- methylated amorphous SiO2 (a model of SiOCH), with 2.8 Si-CH3 and 1.4 OH per nm², reaction C4H11O3Si* + H* → C4H10 + H2O3Si* at a full inhibitor layer of butyltrihydroxysilane (bound by Si(nBu)(OH)3 → SiC4H11O3* + H*; 2.8 per nm²), 1.45 nm² cell: rev-vdW-DF2//r2SCAN+rVV10 (remark: r2SCAN+rVV10 missed its lab check on layers' densities and losses; one patch of a glass that a learned potential made; the slab may have a lower form) activation energy barrier 2.54 eV, ΔE_rxn to the adsorbed products -0.76 eV, ΔE_rxn to the separated products -0.41 eV, byproduct desorption energy, E_des 0.36 eV